DFT results

HSE06 predicts that N_P[0] in Ga₄PN₃ in P4̄3m (cell size N_atoms = 64) has a calculated maximum bandgap in the neighbourhood of the Fermi energy of 0.945 eV and a calculated gap between the highest occupied and lowest unoccupied levels of 0.945 eV.